r2SCAN+rVV10 and r2SCAN run on monoclinic BiSb₃Te₆ [#8] finished: directionally averaged high-frequency permittivity = 33.24
r2SCAN+rVV10 and r2SCAN run on Ag2HgGeTeS3 [Cm] finished: directionally averaged high-frequency permittivity = 9.04
r²SCAN run on tetragonal HfTiO₄ [#119] finished: directionally averaged high-frequency permittivity = 4.94
r²SCAN run on CdZnGe2As4 [I-4] finished: directionally averaged high-frequency permittivity = 14.58
r²SCAN run on Ba3SrCa2Mo2O12 [P-4m2] finished: directionally averaged high-frequency permittivity = 4.41
r²SCAN run on BaSrHf2O6 [I-42m] finished: directionally averaged high-frequency permittivity = 4.21
r²SCAN run on TeSe [P1] finished: directionally averaged high-frequency permittivity = 18.40, ⟨ε_static⟩ = 24.1, average polar optical phonon (POP) energy = 14 meV, mean energy of the phonon modes ⟨Eph⟩ = 13 meV
r²SCAN run on tetragonal AgBi₂CuO₂Se₂ [#115] finished: directionally averaged high-frequency permittivity = 11.82
r²SCAN run on rhombohedral BaCa₃(CO₃)₄ [#155] finished: directionally averaged high-frequency permittivity = 2.61
r²SCAN run on orthorhombic HfGeTe₄ [#36] finished: directionally averaged high-frequency permittivity = 13.30, ⟨ε_static⟩ = 16.4, average polar optical phonon (POP) energy = 16 meV, mean energy of the phonon modes ⟨Eph⟩ = 15 meV